Simulation summary

crystal & space group & case & functional & remark & formation energy from the elements [eV per atom] & expt. \\
\hline
tetragonal Mn2NiSi & I-4m2 & - & PET-OMat-S (machine-learned potential) & - & -0.34 & - \\
ScGaN2 & R-3m & - & RPBE & doubtful: it includes the strain energy of another functional's geometry & -0.96 & - \\
Ta2Nb4C3 & C2/m & C2/m order with 50% unlike pairs & LDA & - & -0.57 & - \\
c-ZrO2 & - & - & LDA & - & -3.87 & ZrO2 (phase not stated): formation enthalpy = -258.2 kcal/mol (298 K) \\
SnMoS2Se2 & P3m1 & - & LDA & doubtful: it includes the strain energy of another functional's geometry & -0.41 & - \\
monoclinic ordered Sn0.5Ge0.5Si2N4 & Pm & - & PET-OMat-S (machine-learned potential) & - & -0.68 & - \\
GeZrO4 & P-4m2 & - & PBEsol & - & -2.42 & - \\
trigonal In3NSb2 & P3m1 & - & PBEsol & - & 0.26 & - \\
cubic MnSi2 & Fm-3m & - & SevenNet-l3i5 (machine-learned potential) & - & -0.27 & - \\
monoclinic ordered Mg0.5Zn0.5O & C2/m & - & PBEsol & - & -2.11 & - \\
orthorhombic Pt2NiAg2Cu7 & Pmm2 & - & r2SCAN & doubtful: it includes the strain energy of another functional's geometry & 0.00 & - \\
monoclinic HfSnS4 & P21/c & - & PET-OMat-S (machine-learned potential) & - & -0.82 & - \\
trigonal LaGaAlSb3 & P3m1 & - & PET-MAD-S 1.6 (machine-learned potential) & - & -0.34 & - \\
tetragonal Cs2CuAsBr6 & P4/mmm & - & PBEsol & - & -1.09 & - \\
monoclinic PbSi4CGe4 & Cm & - & SCAN & doubtful: it includes the strain energy of another functional's geometry & 0.27 & - \\
tetragonal PtNiCuAl & P4mm & - & MACE-MPA-0 (machine-learned potential) & - & -0.35 & - \\